DFT results

Ge2Sc2Te5 in P-3m1, +2% biaxial strain in the (0001) plane, other dimensions held by HSE06 hybrid DFT -> computed band-gap energy 1.12 eV
ordered Hf0.5Ti0.5B2 in No. 191, +1.2% uniaxial strain along [0001] by DFT (PBEsol) -> computed band-gap energy 0.00 eV